Li2CaMgBr6 (R3); hybrid DFT (HSE06); conduction-band effective mass: 0.34 m_0
ordered ZnSn0.5Si0.5As2 (No. 121); DFT (r2SCAN) (remark: doubtful); conduction-band effective mass: 0.15 m_0
CaBi2O4 (No. 166); DFT (LDA); conduction-band effective mass: 1.97 m_0
ordered Si0.5Ge0.5S2 (No. 88); vdW-DF; conduction-band effective mass: 0.36 m_0
CdNiF4 (Cmmm); r2SCAN+rVV10; conduction-band effective mass: 0.48 m_0
Li4SiGeS6 (Cm); N12; conduction-band effective mass: 0.51 m_0
ordered WS1.5Te0.5 (No. 12), 2D slab, 1 layer; r2SCAN+D3(BJ); conduction-band effective mass: 0.43 m_0
CdMg2S2Se (No. 8); AK13; conduction-band effective mass: 0.38 m_0
Ca5As4P4 (No. 12); DFT (LDA); conduction-band effective mass: 0.47 m_0
ordered CsLiSe0.75S0.25 (No. 8); DFT-PBEsol (remark: doubtful: it relaxed to a cell whose proportions differ from the given one's by over 8%); conduction-band effective mass: 0.33 m_0
CdSbO3 (No. 146); revTPSS; conduction-band effective mass: 1.04 m_0
Bi4Sb2Se4S2Te3 (No. 2); DFT (r2SCAN); conduction-band effective mass: 0.16 m_0
Y2ScAg3S6 (No. 157); DFT-PBEsol; conduction-band effective mass: 0.81 m_0
Mg2Cd3S3Te2 (R3m); SCAN+rVV10; conduction-band effective mass: 0.17 m_0
ordered MgS0.2Te0.2Se0.6 (No. 8); TASK; conduction-band effective mass: 0.42 m_0
YAlNb2O8 (No. 5); MS2 (remark: doubtful); conduction-band effective mass: 2.64 m_0
Cd4HgS2Te3 (Cm); DFT (r2SCAN); conduction-band effective mass: 0.08 m_0
CdHgGeTe4 (No. 5); AM05; conduction-band effective mass: 0.11 m_0
In3GaAl2N6 (No. 5); DFT (r2SCAN); conduction-band effective mass: 0.16 m_0
Mn2GeBr6 (No. 12), 2D slab, 1 layer; r2SCAN+rVV10; conduction-band effective mass: 1.31 m_0
H2AlCl5 (P1); DFT (LDA); conduction-band effective mass: 0.55 m_0
SrAgTaS4 (No. 11); DFT (r2SCAN); conduction-band effective mass: 1.33 m_0
ordered Sn0.75Si0.25O2 (No. 71); hybrid DFT (HSE06); conduction-band effective mass: 0.26 m_0
FrLi2AgS2 (No. 12); DFT-PBEsol; conduction-band effective mass: 0.44 m_0
ReSeTe (F-43m); r2SCAN+rVV10; conduction-band effective mass: 0.47 m_0
K4AgCl5 (No. 79); DFT-PBEsol; conduction-band effective mass: 0.47 m_0
Si2OSe3 (No. 12); r2SCAN+D3(BJ); conduction-band effective mass: 0.82 m_0
Cs2GeBrCl4I (No. 107); DFT-PBEsol; conduction-band effective mass: 0.43 m_0
Li2HgSiSe4 (No. 121); r2SCAN+rVV10; conduction-band effective mass: 0.19 m_0
La2SeS3 (Pc); MS1; conduction-band effective mass: 0.43 m_0
FrCrSe2 (No. 166); DFT (r2SCAN); conduction-band effective mass: 0.37 m_0
MgCd2Zn2S5 (Cm); DFT (r2SCAN); conduction-band effective mass: 0.20 m_0